Simulation summary

crystal, symmetry, case, measured, method, remark, result
Si3CGe2, Cm, "N substituting for C (site 1 of 2), 1 in 6", -, PBEsol, -, density of states within about 0.4 eV of the Fermi level 0.132 states/eV per atom
Ga2PAs, R3m, "Si substituting for P (site 1 of 2), 25% Si", -, PBEsol, -, lattice constant a 3.921 Å; lattice constant c 38.86 Å; mean distance from the doped site to its 4 nearest neighbours 2.424 Å; change in volume per atom 0.994 %
TiO2-II, Pbcn, "(100) surface, 11.3 Å film", TiO2 (phase not stated): ionisation energy 7.3 eV, PBE0, -, ionization energy 9.34 eV
Zn3SSe2, "P3m1, No. 156", -, -, HSE06@PBE, -, theoretical band gap 2.25 eV
CdZn3HfSrSb4, "Pm, No. 6", -, -, LAK, doubtful: it includes the strain energy of another functional's geometry, energy of mixing from SrHfZn4Sb4 and SrHfCd4Sb4 in the P2/m structure -5.852 meV/atom
Mo5Ta (010) surface, "Cmmm, No. 65", 20.2-Å-thick slab, -, PBE, -, surface energy 2.85 J/m2
AgCu3Hf2Sc2, "I4mm, No. 107", -, -, revPBE, -, density of states within about 0.4 eV of the Fermi level 1.000 states/eV per atom
Nb2CS2, -, "N substituting for C in a sheet, 25% N", -, LDA, -, work function 5.81 eV
Sr2FeH6, Fm-3m, -, -, r2SCAN, -, theoretical widest gap near the Fermi level 1.829 eV; theoretical gap between filled and empty levels 1.829 eV
PtYSb (110) surface, "F-43m, No. 216", 4.6-Å-thick slab, -, PBE, -, ionization energy 3.48 eV
SnIn, -, "film, in (010) orientation,, ~10 Å thick ({110} of the parent cubic lattice)", -, PBE+D3, -, theoretical band gap 0.00 eV
GaInS2, -, "neutral V(S) center (next to 3 In) in a sheet, vs. pure elements, 36 atoms/cell", -, PBEsol, -, formation energy 1.75 eV